With r²SCAN, we obtain for HfN2Sc (I4_1/amd) a compression modulus of 249 GPa.

Calculations on CaLaSn2 (Amm2) with r²SCAN yield a compression modulus of 51 GPa.

Calculations on GdNaO6Ti2 (Pmn2_1) with r2SCAN+U yield a compression modulus of 174 GPa.

Calculations on HfNi2Si3 (I4/mmm) with r²SCAN yield a compression modulus of 139 GPa.

With r2SCAN+rVV10, we obtain for Ba2Au3Si (Imm2) a compression modulus of 58 GPa.

Calculations on BeP4Si2Zn (I-4) with r²SCAN yield a compression modulus of 97 GPa.

Calculations on BeGeN2 (Pna2_1) with r²SCAN yield a compression modulus of 208 GPa.

Calculations on AlCr3Mg2S8 (R-3m) with r²SCAN yield a compression modulus of 88 GPa.